First-principles data

At the DFT-HSE06 level, an O vacancy holding one H (charge 0; as H on metal; the missing O was bonded to 2 In and 1 Zn; nearest metals Zn at 1.9 Å, In at 2.1 Å, In at 2.9 Å, In at 3.2 Å and In at 3.4 Å) in amorphous In-Zn oxide (In:Zn = 1:1) (remark: not checked against measurements; a learned potential made the glass; it may ionize in a larger cell) shows an excess energy over the mean of the next higher and next lower charge states (positive means never the ground state) of 1.36 eV.
At the DFT-HSE06 level, interstitial H (charge 0; as H on metal; nearest metals In at 2.3 Å, Ga at 3.1 Å, In at 3.1 Å, Zn at 3.2 Å and In at 3.2 Å) in low-density a-InGaZnO4 model with ρ = 5.24 g·cm⁻³ (remark: not checked against measurements; a learned potential made the glass) shows an E(q) − ½[E(q−1) + E(q+1)], positive when this form is never stable, hydride only at -1 of 2.18 eV.
According to DFT-HSE06, interstitial H (charge 0; as H on metal; nearest metals Zn at 1.9 Å, Ga at 1.9 Å, Ga at 2.2 Å, Ga at 2.9 Å and Zn at 2.9 Å) in a-GaZnO (Ga:Zn = 5:1) (remark: not checked against measurements; a learned potential made the glass) has an E(q) − ½[E(q−1) + E(q+1)], positive when this form is never stable, hydride only at -1 of 2.31 eV.
According to DFT-HSE06, an O vacancy (charge +1; the missing O was bonded to 2 In and 2 Zn; nearest metals Zn at 2.1 Å, In at 2.1 Å, Zn at 2.2 Å, In at 2.3 Å and Ga at 3.7 Å) in amorphous multicomponent oxide with In, Ga and Zn cations in a mole ratio of 5:1:6 (remark: not checked against measurements; a learned potential made the glass; the structure isn't a minimum in HSE06; it may ionize in a larger cell) has an excess energy over the mean of the next higher and next lower charge states (positive means never the ground state) of 0.58 eV.
According to DFT-HSE06, an O vacancy holding one H (charge 0; as H on metal; the missing O was bonded to 4 In; nearest metals In at 2.0 Å, In at 2.3 Å, In at 2.4 Å, Ga at 3.4 Å and Ga at 3.6 Å) in a-InGaO (In:Ga = 1:2) (remark: not checked against measurements; a learned potential made the glass; it may ionize in a larger cell) has an excess energy over the mean of the next higher and next lower charge states (positive means never the ground state) of 1.44 eV.
According to DFT-HSE06, interstitial H (charge 0; as H on metal; nearest metals Zn at 1.8 Å, Zn at 2.0 Å, In at 2.3 Å, In at 3.0 Å and Zn at 3.1 Å) in amorphous In-Zn oxide (In:Zn = 1:3) (remark: not checked against measurements; a learned potential made the glass; the structure isn't a minimum in HSE06) has an E(q) − ½[E(q−1) + E(q+1)], positive when this form is never stable, hydride only at -1 of 2.36 eV.
At the DFT-HSE06 level, an O vacancy holding one H (charge 0; as H on metal; the missing O was bonded to 2 Ga and 1 Zn; nearest metals Zn at 1.9 Å, Ga at 2.0 Å, Ga at 2.5 Å, Ga at 2.7 Å and Ga at 3.2 Å) in a-GaZnO (Ga:Zn = 2:1) (remark: not checked against measurements; a learned potential made the glass) shows an excess energy over the mean of the next higher and next lower charge states (positive means never the ground state) of 1.53 eV.
At the DFT-HSE06 level, interstitial H (charge 0; as H on metal; nearest metals Zn at 1.9 Å, Zn at 1.9 Å, In at 2.8 Å, In at 3.0 Å and Ga at 3.2 Å) in amorphous In-Ga-Zn oxide (In:Ga:Zn = 2:3:1) (remark: not checked against measurements; a learned potential made the glass) shows an E(q) − ½[E(q−1) + E(q+1)], positive when this form is never stable, hydride only at -1 of 2.67 eV.
According to DFT-HSE06, interstitial H (charge 0; as unbonded H; nearest metals Ga at 2.6 Å, Ga at 2.9 Å, Ga at 2.9 Å, Ga at 2.9 Å and Ga at 3.0 Å) in amorphous Ga2O3 (remark: not checked against measurements; a learned potential made the glass; the structure isn't a minimum in HSE06) has an E(q) − ½[E(q−1) + E(q+1)], positive when this form is never stable, hydride only at -1 of 2.05 eV.